Computed values

DFT-HSE06 gives a neutral Rh-on-Al antisite in Hf3RhCu2Al3 (P31m) (54-atom cell) an electronic DOS in a window of about ±0.4 eV centered on the Fermi energy of 0.505 states/eV per atom.
vdW-DF-cx predicts that Y8As3Te4S (R-3m, no. 166) has an electronic DOS in a window of about ±0.4 eV centered on the Fermi energy of 0.385 states/eV per atom.
DFT-HSE06 predicts that HfZrRuSi2 (C2/m, no. 12) has an electronic DOS in a window of about ±0.4 eV centered on the Fermi energy of 0.313 states/eV per atom.
DFT-PBEsol gives a MgAuCu2(1 0 0) slab (I4/mmm, no. 139) (3.9 Å film) a WF of 4.0 eV.
optB88-vdW gives an isolated sheet of ZrNCl (zirconium nitride chloride) a CBM depth below vacuum of 4.8 eV.
DFT-HSE06 gives a Sr2Ir2CuSi3(0 1 0) slab (Amm2, no. 38) (6.3 Å film) an electronic DOS in a window of about ±0.2 eV centered on the Fermi energy of 0.442 states/eV per atom.
DFT-PBEsol predicts that an Au4Sn2Bi3(0 1 0) slab (C2/m, no. 12) (8.4 Å film) has a WF of 4.4 eV.
sX-LDA gives Si substituting for Te in Bi2O2Te (I4/mmm) (1 in 5) a calculated widest DOS gap near the Fermi level E_F of 0.543 eV and a calculated E_gap (HOMO-LUMO) of 0.543 eV.
DFT-r2SCAN gives Sr replacing Ba (Sr_Ba) (next to 8 As and 6 Pd) in Ba2Pd3As3 (Immm, no. 71) (1 in 8) a substitutional energy of 0.0 eV.
r²SCAN+SOC gives Zr replacing Hf (Zr_Hf) in ScHfP2 (I4_1/amd, no. 141) (1 in 8) a substitutional energy of -0.3 eV.
DFT-HSE06 gives a neutral vacant Ca site (Va_Ca) in CaRu2P2 (I4/mmm, no. 139) (25-atom cell) an electronic DOS in a window of about ±0.4 eV centered on the Fermi energy of 0.270 states/eV per atom.
HISS predicts that a Ta5W2(0001) slab (R-3m, no. 166) (19.5 Å film) has a WF of 3.7 eV.
DFT-HSE06 predicts that a Ba2TaAs3(1 0 0) slab (Cmcm, no. 63) (6.4 Å film) (remark: doubtful: it includes the strain energy of another functional's geometry) has a surface energy per unit area of 0.6 J/m2.
DFT-PBEsol gives Bi replacing Sb (Bi_Sb) in Ba2Sr2Sb2O (I4/mmm, no. 139) (1 in 10) a calculated widest DOS gap near the Fermi level E_F of 0.413 eV and a calculated E_gap (HOMO-LUMO) of 0.413 eV.
DFT-r2SCAN gives Ru replacing Co (Ru_Co) in a sheet of CoO2 (cobalt dioxide) (1 in 12) (remark: doubtful) an electronic DOS in a window of about ±0.4 eV centered on the Fermi energy of 0.348 states/eV per atom.
vdW-DF3-opt1 gives Ga replacing Zn (Ga_Zn) (next to 3 In and 6 La) in LaZnIn (P31m, no. 157) (1 in 9) an electronic DOS in a window of about ±0.4 eV centered on the Fermi energy of 0.686 states/eV per atom.
AM05 predicts that a neutral vacant Se site (Va_Se) in ordered ScSe0.25S0.75 (Pm-3m, no. 221) (32-atom cell, from the pure elements) (remark: doubtful: it includes the strain energy of another functional's geometry) has an energy of formation of 3.4 eV.
DFT-r2SCAN predicts that a neutral vacant Sn site (Va_Sn) in LiScPdSn (F-43m, no. 216) (32-atom cell) has a calculated E_gap (HOMO-LUMO) of 0.000 eV and a calculated widest DOS gap near the Fermi level E_F of 0.204 eV.
DFT-HSE06 predicts that Ge2SnTe4 (P-1) has an electronic DOS in a window of about ±0.4 eV centered on the Fermi energy of 0.316 states/eV per atom.
DFT-HSE06 predicts that Fe substituting for Mo in V3W3Mo (P-1) (1 in 4) (remark: doubtful: it includes the strain energy of another functional's geometry) has a substitutional energy of 1.6 eV.
DFT-r2SCAN gives the (11-20) surface of Hf4AuGaN2 (P-6m2) (6.4 Å film) a surface energy per unit area of 2.0 J/m2.
DFT-HSE06 gives Mn7FeAl8 (Cmmm, no. 65) (middle pair) (remark: doubtful: it includes the strain energy of another functional's geometry) an E(pair) − E(isolated defects) of -0.155 eV.
DFT-HSE06 gives Mo replacing Nb (Mo_Nb) in Ca2LaNbO6 (Pc, no. 7) (1 in 4) a calculated widest DOS gap near the Fermi level E_F of 2.200 eV, a calculated E_gap (HOMO-LUMO) of 1.973 eV, a total spin moment per cell of 1 μ_B and a maximum atom-resolved spin moment of 0.590 μ_B.
DFT (LDA) predicts that CoIrSb2P2 (Pc, no. 7) (remark: doubtful: it includes the strain energy of another functional's geometry) has a formation energy from the elements of -0.5 eV/atom.